DFT results

At the BEEF-vdW level, the (110) surface of Sc2IrCo in Fm-3m (11.1 Å film) shows a calculated band gap E_g of 0.00 eV.
According to HISS, tetragonal HfMn₂Pt₉ in P4/mmm has a density of states within about 0.4 eV of the Fermi energy of 0.359 states/eV per atom, a spin polarization around the Fermi energy of 1.25 % and a largest atomic spin magnetic moment of 4.441 μ_B.
At the DFT-PBEsol level, rhombohedral NiGaSn₂O₆ in R3 shows a ΔE_f of -1.44 eV atom⁻¹.
At the DFT (r2SCAN) level, a substitutional Nb impurity at the Ta site (Nb(Ta)) (3-fold site) in hexagonal Ta₃InB₂ in P6₃/mmc (1 in 18) shows a density of states within about 0.4 eV of the Fermi energy of 0.278 states/eV per atom.
At the HSE12s+SOC level, hexagonal NbAuSe₂ in P6₃/mmc shows a calculated band gap E_g of 0.00 eV.
According to MACE-MPA-0 (machine-learned potential), monoclinic Ti₂Mn₃Te₄ in Cm has a V/N of 21.8 Å^3/atom.
At the DD-RSH-CAM level, monoclinic SrYAgSe₃ in C2/m shows a calculated largest energy gap near the Fermi level of 1.770 eV and a calculated HOMO-LUMO gap of 1.770 eV.
According to DFT (r2SCAN), monoclinic ordered Co₃Ga₂Sn₁.₅Ge₀.₅ in C2 has a mass density of 8.708 g/cc, a mean nearest-neighbor separation of 2.458 Å, an a of 5.877 Å, a unit-cell edge length b of 11.71 Å, a c-axis lattice parameter of 5.884 Å and a conventional-cell β of 92.24 °.